Q: What does PBEsol ΔSCF on r2SCAN+rVV10 geometries give for a surface Hf atom (bonded to 5 O, and to O of the adsorbate; 0.8 Å below the adsorbate-free surface's top heavy atom; one of 2 alike) beside intact adsorbed O3 on clean monoclinic HfO$_2$(001) surface (coverage 0.95 per nm²) (remark: its lab check passed, but had no case like this; the surface is metastable, as it has a lower form; at best metastable, as a reacted form is lower; a bond of the surface opens; less sure for a transition metal in a compound)?
A: The E$_B$(Hf 4f7/2) − E$_B$(substrate Hf 4f7/2) is 0.02 eV.

Q: What does r2SCAN ΔSCF on r2SCAN+rVV10 geometries give for a Hf atom (in Cl2Hf; bonded to 2 Cl, and to 5 Ti of the surface) of reacted HfCl4 (split into Cl2Hf (on Ti) and 2 × Cl (on Ti)) on bare (0001)-oriented titanium surface (coverage 0.84 per nm²) (remark: not checked against measurements; other products may be lower; less sure for a transition metal in a compound)?
A: The XPS chemical shift of Hf 4f7/2 vs. Hf bonded to 4 Cl in HfCl$_4$(g) (adsorbate-free surface work function added) is -5.01 eV, the initial-state Hf 4f7/2 binding energy shift (vs. Hf bound to 4 Cl in gaseous HfCl$_4$, work function of the adsorbate-free surface added) is -1.30 eV and the final-state (FS) term of the Hf 4f7/2 CLS (ref. Hf bound to 4 Cl in HfCl$_4$ gas, adsorbate-free surface WF added) is -3.71 eV.